Simulation summary

crystal, symmetry, system, theory, remark, result
Al2(CN2)3, "R-3c, rhombohedral", -, HSEsol, -, theoretical band gap 4.17 eV
MgHgSe2, "I-42d, tetragonal", temperature: 300, r²SCAN, -, phonon thermal conductivity along the c axis at 300 K from r2SCAN Boltzmann transport calculations 0.83 W/(m K)
Cu2CdSnSe2S2, C2, -, r2SCAN+rVV10, -, shear modulus of elasticity 23 GPa; Young's modulus E 62 GPa
Sr2SbCl, "I41/amd, tetragonal", -, "r2SCAN with independent particles and G0W0's gap, where absorption reaches 1 per μm", -, photon energy at which the absorption coefficient reaches 1 μm⁻¹ 2.14 eV
delafossite PdRhO2, -, "temperature: 300, mass of: Rh, mass: 58.9", "Boltzmann equation in r2SCAN, with Rh's mass set to 58.9", "without scattering by electrons; metallic, and in good metals electrons carry most of the heat; the lattice part leaves out scattering by electrons, so may be too high", "κl,avg (300 K, BTE, r2SCAN, mass of one element modified) 88.11 W/(m K); lattice thermal conductivity along the most conductive direction at 300 K (BTE, r2SCAN, atomic mass of one element changed) 88.40 W/(m K); lattice thermal conductivity along the least conductive direction at 300 K (BTE, r2SCAN, one element's atomic mass modified) 87.97 W/(m K); κL,max/κL,min at 300 K (r²SCAN, BTE, mass of one element modified) 1.00; isotopically pure average lattice thermal conductivity at 300 K (r2SCAN, BTE, one element's mass changed) 92.31 W/(m K); a-axis lattice thermal conductivity κ_lat at 300 K with mass substitution on one element (r2SCAN, phonon BTE) 87.97 W/(m K)"
CdBeSe2, "I-42d, tetragonal", "temperature: 600, bands: hse06, carriers: electrons, doping: 19", "strained cells' levels (r2SCAN, without spin-orbit coupling)", -, electron deformation potential 5.0 eV
zircon-type ScAsO4, -, -, HSE06, -, theoretical band gap 6.00 eV
TaNbO4, "P21, monoclinic", -, G0W0 with spin-orbit coupling, -, theoretical band gap 0.92 eV
Heusler HoCu2In, -, -, PBEsol, 4f levels left out, theoretical band gap 0.00 eV
V4GaGeC2, P-6m2, -, "phonons alone in r2SCAN, at 300 K", -, electronic mean free path ℓ at T = 300 K calculated with r²SCAN 7.3 nm
TlCr2Te4, "C2/m, monoclinic", -, PBEsol, -, "ρph(300 K) along the most conductive axis 59.36 micro-ohm cm; average phonon-limited current spin polarization -44 %; magnitude of the mean phonon-limited current spin polarization 44 %; phonon-limited current spin polarization P, maximized over direction 61 %"
NaAcS2, "R-3m, rhombohedral", "temperature: 300, grain: 20", Boltzmann equation in r2SCAN, -, "direction-averaged lattice contribution to the thermal conductivity at 300 K from Boltzmann transport theory at the r2SCAN level 2.02 W/(m K); minimum over directions of the lattice thermal conductivity κl at 300 K from r2SCAN Boltzmann transport 1.13 W/(m K); ratio of κL in the most conductive direction to that in the least conductive at 300 K (Boltzmann transport, r²SCAN) 2.19; mean relative phonon linewidth at 300 K (BTE, r2SCAN) 4.55 %; proportion of κL due to wave-like phonon tunnelling at 300 K (Boltzmann equation, r2SCAN) 4.08 %; r2SCAN orientationally averaged lattice thermal conductivity κ_lat for 20 nm grains at 300 K 1.05 W/(m K)"
YNb3O9, "P21/m, monoclinic", -, r²SCAN, -, theoretical band gap 3.23 eV
Ca5Si2N6, "C2/m, monoclinic", -, Boltzmann equation in r2SCAN, -, "proportion of κL due to wave-like phonon tunnelling at 300 K (Boltzmann equation, r2SCAN) 33.57 %; ratio of κL in the most conductive direction to that in the least conductive at 300 K (Boltzmann transport, r²SCAN) 1.46; minimum over directions of the lattice thermal conductivity κl at 300 K from r2SCAN Boltzmann transport 1.63 W/(m K); mode-averaged phonon linewidth normalized by frequency at 300 K with the r2SCAN meta-GGA 3.5 %; direction-averaged lattice contribution to the thermal conductivity at 300 K from Boltzmann transport theory at the r2SCAN level 1.93 W/(m K)"
CaLa4Si3O13, "P-3, trigonal", -, r²SCAN, -, V/N 13.8 Å³ per atom
In2Sn3Bi2, Pnnm, -, r2SCAN+rVV10, -, spectral width of the hyperbolic region 0.00 eV; C* 1; L* value 93.2; a* 0.00; b* 1; smallest principal plasma frequency ħω_p 4.08 eV
Li3SbS4, "Pmn21, orthorhombic", -, a fit to the RPA's screening (on r2SCAN's bands), -, inverse screening length μ 1.18 Å⁻¹
GeO, P212121, -, r²SCAN, -, magnetic moment per atom 0.00 μB per atom
La4Rh2Br3, "R-3m, rhombohedral", -, r2SCAN+D4, -, bulk modulus B0 30 GPa
Ca2Mo3O8, "P-1, triclinic", -, "r2SCAN+U, with HSE06's ε∞", -, static εr 13.2
Ba11Cd8Bi14, C2/m, -, r²SCAN, -, density 7.28 g/cm³; ΔE vs. competing phases 4 meV atom⁻¹; energy of cohesion 2.74 eV atom⁻¹; D(EF) 0.11 per eV per atom
Cu5Ge, R32, -, "r2SCAN, for the best-conducting or the mean polarisation", -, lowest plasmon energy for the most conductive or the average polarisation 14.04 eV
HfIr2, "Cmmm, orthorhombic", -, r²SCAN, -, enthalpy of formation -0.92 eV atom⁻¹
NaCa3RuO6, "R-3c, rhombohedral", -, Boltzmann equation in the hybrid HSE06, without scattering by spins, "κL,max/κL,min (HSE06, 300 K) 1.25; smallest eigenvalue of the HSE06 κl tensor at 300 K 4.00 W/(m K); direction-averaged lattice thermal conductivity κ_lat at 300 K from the HSE06 phonon BTE 4.33 W/(m K)"